According to B2GP-PLYP-D3(BJ)//ωB97X-D3(BJ), the gas-phase dissociative electron attachment e⁻ + GeMe3(OSiMe3) → GeMe3⁻ + OSiMe3 (remark: not checked against measurements) has a thermochemical threshold at 0 K of 3.75 eV.